Si(111), with one H on each top Si atom, F atom (bonded to Si of the surface; accepting an H bond from F) of reacted XeF2 (split into Xe (with no bond to the surface), F (on Si) and HF (with H from the slab, with no bond to the surface)), coverage 0.87 per nm²
functional: r2SCAN ΔSCF on r2SCAN+rVV10 geometries
remark: not checked against measurements; other products may be lower
core-level F 1s binding-energy shift (relative to F bonded to Xe in gaseous XeF2): -0.63 eV
initial-state part of the F 1s shift (relative to F bonded to Xe in gaseous XeF2): 0.67 eV
final-state (screening) part of the F 1s shift (relative to F bonded to Xe in gaseous XeF2): -1.30 eV

neon–silver neutral-atom pair in isolation, lowest state found, E(AB) − E(A) − E(B)
functional: scalar-relativistic MP2
remark: not checked against measurements
interaction energy (1.1 Å apart): 51.00 eV
interaction energy (1.2 Å apart): 32.43 eV
interaction energy (1.3 Å apart): 20.59 eV
interaction energy (1.4 Å apart): 13.15 eV
interaction energy (1.5 Å apart): 8.484 eV
interaction energy (1.6 Å apart): 5.546 eV

substitutional Y on the Hf site at the 90° head-to-tail (011) domain wall of orthorhombic Pca2_1 HfO$_{2}$, twin variants related by abc → acb, charge state -1, defect coordinates (0, 0, 0) referred to the paraelectric parent cell, one defect in 74 Å² of wall, wall moves by O displacements within the original cation tetrahedra
functional: PBEsol on r2SCAN+rVV10 geometries
remark: not checked against measurements
barrier for the same area of wall without the defect: 0.079 eV

HO$_{2}$⁻-induced Si–O scission in Si(OH)$_{3}$-OSiH$_{3}$ (a cluster mimicking SiO$_{2}$) in aqueous medium via a pathway that preserves the reagent's O–O bond, 3 additional explicit H₂O, etchant at 1 mol L⁻¹, associative reaction path
functional: ωB97M-V/SMD//B3LYP-D4
remark: this method missed its lab check
Gibbs energy of the reactant complex relative to the separated reactants (25 °C): -18.3 kJ/mol
Gibbs energy of the first transition state relative to the separated reactants (Si-O forms, 25 °C): 18.1 kJ/mol
Gibbs energy of the intermediate relative to the separated reactants (adduct, 25 °C): 3.8 kJ/mol
Gibbs energy of the second transition state relative to the separated reactants (Si-O breaks, 25 °C): 47.8 kJ/mol
Gibbs energy of the product complex relative to the separated reactants (25 °C): 5.8 kJ/mol

formation of the NH$_{3}$⁺/SnCl$_{4}$⁻ ion pair in electron collisions with free SnCl$_{4}$(NH$_{3}$) molecules
functional: B2GP-PLYP-D3(BJ)//ωB97X-D3(BJ)
remark: not checked against measurements
thermochemical threshold energy at 0 K: 8.20 eV

Gd,Ce-codoped polar orthorhombic (Pca2_1) Hf$_{0.5}$Zr$_{0.5}$O$_{2}$ with Gd on 6.25% and Ce on 3.12% of the cation sites and compensating vacancies on 1.56% of the O sites, no applied stress, one SQS realization with cell contents Zr$_{15}$Hf$_{14}$Gd$_{2}$CeO$_{63}$
functional: LDA
remark: not checked against measurements
Hill bulk modulus: 224 GPa
Hill shear modulus: 101 GPa

gallium nitride (GaN), $\mathrm{Al_{Ga}}$-$\mathrm{Vac_{Ga}}$ pair, charge -2, spin 1/2, about C1 symmetry, nucleus: Ga with 4 N at 1.92 to 1.97 Å, 1.92 Å from the atom with the most spin
functional: HSE06
quadrupole coupling eQVzz/h of ⁶⁹Ga: 14.2 MHz
field-gradient asymmetry η: 0.25
net spin on the atom (in its Voronoi cell): -0.005 electrons
net s spin on the atom (in its PAW sphere): -0.006 electrons
net p spin on the atom (in its PAW sphere): -0.011 electrons
net d spin on the atom (in its PAW sphere): 0.009 electrons

strontium-doped Hf$_{0.5}$Zr$_{0.5}$O$_{2}$ in the polar Pca2_1 phase, Sr on 3.12% of cation sites with compensating V_O on 1.56% of O sites, no applied stress, one quasirandom Zr$_{16}$Hf$_{15}$SrO$_{63}$ supercell, single-domain homogeneous reversal, Pbcm-mediated, O crossing from one side of the cation planes to the other
functional: HSE06 on r2SCAN+rVV10 geometries
remark: not checked against measurements
switching barrier: 174.7 meV per formula unit

amorphous Si3N4 with 4.3 NH2 and 4.3 NH per nm², Ti atom (bonded to 4 N, and to N of the surface) of intact adsorbed Ti(NMe2)4, coverage 0.86 per nm²
functional: HSE06 ΔSCF on r2SCAN+rVV10 geometries
remark: not checked against measurements; one small patch, and a learned potential made the glass; the surface is metastable, as it has a lower form; partly dissociated, with a bond stretched by over 18%; a bond of the surface opens; less sure, as electrons probably drifted into a level that the hole pulls down; less sure for a transition metal in a compound
core-level Ti 2p3/2 binding-energy shift (relative to Ti bonded to 4 N in gaseous Ti(NMe2)4): -0.18 eV

oxygen at a Σ5 coincidence-site-lattice symmetric tilt boundary in fcc Cu, (210) plane and [001] tilt axis, interstitial dopant, areal concentration 3.5×10¹⁸ m⁻²
functional: r2SCAN
shortest O-Cu distance: 1.95 Å
Bader charge of the O solute: -1.11 e
expansion normal to the boundary, relative to the clean one: 0.17 Å

In-Ga-Zn oxide (amorphous, 2:1:1 metal atomic ratio), O atom (bonded to 1 In, 1 Ga and 1 Zn at 1.78 to 2.06 Å), quenched structure 5, no defects
functional: r2SCAN
remark: such values missed their lab check; a learned potential made the glass
quadrupole coupling C_Q of ¹⁷O: 5.56 MHz
field-gradient asymmetry η: 0.68

atomic fluorine adsorbed on molybdenum (110) with fluorine preadsorbed at 10.7 atoms/nm², 1.12 nm² surface supercell
functional: RPBE//rev-vdW-DF2
remark: the same calculation in rev-vdW-DF2 missed its lab check on clean surfaces; the layer rearranges into a higher form than its reference, and a lower one may exist; the layer has a lower arrangement that the search missed
adsorption energy (negative if bound): -4.41 eV
change in adsorption energy from the clean surface (positive if weaker): 0.20 eV